We ran r2SCAN+rVV10 on the etch step *Al + *OH + HF(g) + H2O(g) → *Al-F + H2O(g) + H2O(g) (HF turning OH into H2O, with H2O as the proton's relay) on amorphous Al2O3 with 7.2 OH per nm² (1.11 nm² cell) (remark: one patch of a glass that a learned potential made; the surface is metastable, as it has a lower form) and found that its zero-point correction to the activation barrier (from the adsorbed state) is 0.03 eV, its zero-point correction to the transition-state energy (relative to the separated reactants) is 0.22 eV, its zero-point correction to the co-adsorption energy of both molecules before reaction is 0.19 eV and its zero-point correction to the reaction energy (from the separated reactants to the separated products) is 0.02 eV.
We ran HISS on an O vacancy with added H near the interface of amorphous HfO2 on amorphous InGaZn4O7 (0.2 Å into the amorphous HfO2 from interface 1) (remark: one site in one model; shallow levels aren't counted; the passivant doesn't stay bonded at the defect; includes a wider rearrangement of the stack) and found that its stable charge across the gap of amorphous InGaZn4O7 is 3 e.